Computed values

DFT-r2SCAN gives Mn2Pd4AlSn in No. 166 a Pd–Al nearest-neighbor distance of 2.59 Å, a Mn–Pd nearest-neighbor distance of 2.63 Å and a Pd–Sn nearest-neighbor distance of 2.76 Å.

r2SCAN+rVV10 predicts that Ca5Sb4 in No. 64 has a minimum Sb–Sb interatomic distance of 2.86 Å and a Ca–Sb nearest-neighbor distance of 3.15 Å.

DFT-r2SCAN gives Cr2Ir3B5 in No. 44 a minimum B–B interatomic distance of 1.75 Å, a Cr–B nearest-neighbor distance of 2.11 Å and an Ir–B nearest-neighbor distance of 2.12 Å.

r2SCAN+U gives La3CeO4Cl4 in No. 25 a Ce–O nearest-neighbor distance of 2.36 Å, a La–O nearest-neighbor distance of 2.39 Å, a La–Cl nearest-neighbor distance of 3.17 Å and a Ce–Cl nearest-neighbor distance of 3.18 Å.

DFT-r2SCAN gives Ti2WC3 in No. 12 a Ti–C nearest-neighbor distance of 2.15 Å and a W–C nearest-neighbor distance of 2.16 Å.

DFT-r2SCAN gives ScHfAg6 in Pmm2 a minimum Ag–Ag interatomic distance of 2.87 Å, a Hf–Ag nearest-neighbor distance of 2.89 Å and a Sc–Ag nearest-neighbor distance of 2.89 Å.

r2SCAN+rVV10 gives Li2IBr in No. 156 a Li–Br nearest-neighbor distance of 2.50 Å and a Li–I nearest-neighbor distance of 2.70 Å.

DFT-r2SCAN predicts that zinc dinitrate (Zn(NO3)2) in No. 148 has a N–O nearest-neighbor distance of 1.25 Å and a Zn–O nearest-neighbor distance of 2.07 Å.

r2SCAN+rVV10 predicts that Rb2TlInSe4 in I-4 has an In–Se nearest-neighbor distance of 2.59 Å, a Tl–Se nearest-neighbor distance of 2.66 Å and a Rb–Se nearest-neighbor distance of 3.38 Å.

r2SCAN+rVV10 predicts that AgC2N2H4S in No. 2 has a N–H nearest-neighbor distance of 1.02 Å, a C–H nearest-neighbor distance of 1.09 Å, a C–N nearest-neighbor distance of 1.17 Å, a C–S nearest-neighbor distance of 1.63 Å and an Ag–N nearest-neighbor distance of 2.13 Å.

DFT-r2SCAN predicts that Ca3B2N4 in No. 64 has a B–N nearest-neighbor distance of 1.33 Å and a Ca–N nearest-neighbor distance of 2.34 Å.

r2SCAN+rVV10 predicts that C4H4O4 in Pc has a H–O nearest-neighbor distance of 1.02 Å, a C–H nearest-neighbor distance of 1.09 Å and a C–O nearest-neighbor distance of 1.23 Å.

DFT-r2SCAN predicts that SrCa3GeSi3 in No. 25 has a minimum Si–Si interatomic distance of 2.46 Å, a Ge–Si nearest-neighbor distance of 2.51 Å, a Ca–Si nearest-neighbor distance of 3.08 Å and a Sr–Ge nearest-neighbor distance of 3.16 Å.

r2SCAN+rVV10 predicts that C15H11BrF3NO2S in No. 4 has a C–H nearest-neighbor distance of 1.08 Å, a C–F nearest-neighbor distance of 1.33 Å, a C–O nearest-neighbor distance of 1.35 Å, a minimum C–C interatomic distance of 1.37 Å, an O–N nearest-neighbor distance of 1.44 Å and a C–S nearest-neighbor distance of 1.72 Å.

DFT-r2SCAN gives Rb3Hg2Cl2F5 in No. 139 a Hg–F nearest-neighbor distance of 2.23 Å, a Hg–Cl nearest-neighbor distance of 2.52 Å and a Rb–F nearest-neighbor distance of 3.01 Å.

r2SCAN+rVV10 predicts that Rb2NiFeSe4 in Fddd has a Ni–Se nearest-neighbor distance of 2.32 Å, a Fe–Se nearest-neighbor distance of 2.34 Å and a Rb–Se nearest-neighbor distance of 3.52 Å.

DFT-r2SCAN predicts that LaMg2Pt in No. 63 has a Mg–Pt nearest-neighbor distance of 2.79 Å and a La–Pt nearest-neighbor distance of 2.99 Å.

DFT-r2SCAN predicts that Hf2TiNi2Pd2As4 in Pm has a Ni–As nearest-neighbor distance of 2.32 Å, a Pd–As nearest-neighbor distance of 2.52 Å, a Ti–As nearest-neighbor distance of 2.63 Å and a Hf–As nearest-neighbor distance of 2.65 Å.

DFT-r2SCAN gives Cs2NaBrF6 in I4/mmm a Br–F nearest-neighbor distance of 1.91 Å, a Na–F nearest-neighbor distance of 2.18 Å and a Cs–F nearest-neighbor distance of 3.03 Å.

DFT-r2SCAN predicts that FeNi2Pt6 in Fmmm has a Fe–Pt nearest-neighbor distance of 2.61 Å and a Ni–Pt nearest-neighbor distance of 2.61 Å.

r2SCAN+rVV10 predicts that Rb4CrNp3S8 in No. 166 has a Cr–S nearest-neighbor distance of 2.62 Å, a Np–S nearest-neighbor distance of 2.79 Å and a Rb–S nearest-neighbor distance of 3.25 Å.

DFT-r2SCAN gives Mg2ZnF6 in No. 58 a Mg–F nearest-neighbor distance of 1.96 Å and a Zn–F nearest-neighbor distance of 1.98 Å.

DFT-r2SCAN gives FeCoPd2 in No. 8 a Fe–Co nearest-neighbor distance of 2.39 Å, a Fe–Pd nearest-neighbor distance of 2.60 Å and a Co–Pd nearest-neighbor distance of 2.61 Å.

r2SCAN+rVV10 gives Cs2HfI2Br4 in No. 139 a Hf–Br nearest-neighbor distance of 2.61 Å, a Hf–I nearest-neighbor distance of 2.86 Å and a Cs–Br nearest-neighbor distance of 3.92 Å.